r²SCAN+D4 run on TiTeS in P21/m finished: Ep,mid/Ep,max of the three principal plasma energies = 0.82, solar-weighted absorptance of a planar surface = 58 %
DFT-r2SCAN run on Na4Cu3FeO8 in R-3m, rhombohedral finished: formation energy per atom = -1.26 eV per atom
a model fitted to full electron-phonon transport (PBEsol, on bands fitted to HSE06's) run on Ba3Ag2S4 in C2/m, monoclinic finished: optimal orientation-averaged n-type S²σ from a model fitted to full e-ph matrix elements = 2.0 μW/(cm K²)
DFT-r2SCAN run on MnFeSi2 in P2_1, monoclinic finished: density = 6.10 g/cm3, energy relative to the most stable decomposition products = 40 meV atom⁻¹, E_coh = 4.60 eV per atom
DFT-r2SCAN run on Zn4SeS3 in P-43m finished: κL along the highest-κ direction at room temperature (r2SCAN, BTE) = 21.11 W/mK, r2SCAN isotope effect P = (κ_pure − κ_nat)/κ_nat on the lattice thermal conductivity at room temperature = 6.1 %
r²SCAN+rVV10, harmonic run on stannite Cu2CdSiTe4 in I-42m finished: lowest optical phonon frequency ω_opt(Γ) in r2SCAN (< 0 if imaginary) = 42 cm⁻¹, ω_max(Γ) (r2SCAN, no LO-TO splitting) = 356 cm⁻¹, DFT (r2SCAN) frequency of the lowest-lying period-doubling lattice mode (imaginary taken as negative) = 36 cm⁻¹, largest-magnitude imaginary frequency in the r2SCAN phonon spectrum (shown as negative, 0 if none) = 0 cm⁻¹, highest lattice vibrational frequency from the r2SCAN meta-GGA = 363 cm⁻¹, mean vibrational frequency from the r²SCAN functional = 141 cm⁻¹
DFT-r2SCAN run on Cd2HfO4 in C2/m, monoclinic finished: κph,a (300 K, r2SCAN BTE) = 3.09 W/mK, component of the lattice thermal conductivity tensor along b at room temperature (DFT-r2SCAN, BTE) = 7.63 W/mK, κL along c at room temperature (r2SCAN-BTE) = 4.58 W/mK, κ-weighted median phonon MFP (r2SCAN, BTE, 300 K) = 11.1 nm, mean κ_lat at room temperature with no phonon–isotope scattering (r2SCAN phonon BTE) = 5.07 W/mK, proportion of heat-carrying phonon scattering due to four-phonon interactions in an r2SCAN BTE calculation at room temperature = 15.3 %
DFT-r2SCAN run on Na2Ti3O7 in P2_1/m, monoclinic finished: density = 3.46 g/cm3, energy relative to the most stable decomposition products = 8 meV atom⁻¹, E_coh = 6.03 eV per atom [measured: density = 3.507 g/cm³]
DFT-r2SCAN run on EuB2S4 in P2_1/c, monoclinic finished: formation energy per atom = -1.07 eV per atom
DFT-HSE06 run on ZnIn2SnP4 in I-4, tetragonal finished: min[E_CB2(k) − E_CB1(k)] for k near the CBM (HSE06, up to 5 eV) = 0.65 eV
DFT-r2SCAN run on SrO3 in Aea2 finished: κL along the highest-κ direction at room temperature (r2SCAN, BTE) = 2.64 W/mK, r2SCAN isotope effect P = (κ_pure − κ_nat)/κ_nat on the lattice thermal conductivity at room temperature = 0.11 %
r²SCAN+rVV10 run on GaPSe2S2 in C2, (22-1) surface finished: specific surface energy = 0.55 J m-2